Calculated properties

formula; space group; theory; result; measured
rock-salt LiCl; -; BEEF-vdW; "elastic constant C33 52.7 GPa; elastic constant C44 26.8 GPa; elastic constant C66 26.8 GPa"; C44 = 24.6 GPa (NaCl structure, single crystal, 298 K, adiabatic, ultrasonic)
B20 AlPt; P213, cubic; r²SCANh; volume 14.4 Å³ per atom; -